Simulation summary

We ran r2SCAN ΔSCF on r2SCAN+rVV10 geometries on a surface Zr atom (bonded to 6 O, and to F of the adsorbate; 0.9 Å below the adsorbate-free surface's top heavy atom; one of 3 alike) beside reacted SF4 (split into F3S (on O and Zr) and F (on Zr)) on pristine monoclinic ZrO2(-111) (θ = 0.75 nm⁻²) (remark: its lab check passed, but had no case like this; other products may be lower; less sure for a transition metal in a compound) and found that its Zr 3d5/2 CLS relative to the substrate component is 0.08 eV, its Zr 3d5/2 initial-state shift vs. the substrate line is -0.09 eV and its final-state contribution to the Zr 3d5/2 core-level shift relative to the substrate peak is 0.17 eV.

We ran RPBE//rev-vdW-DF2 on CH2CHCHCH2-precovered Ru(0001) (2.0 CH2CHCHCH2 per nm²) with adsorbed CH3CH2OH (surface cell area 1.02 nm²) (remark: the same calculation in rev-vdW-DF2 missed its lab check on clean surfaces) and found that its E_ads (negative if bound) is 0.23 eV.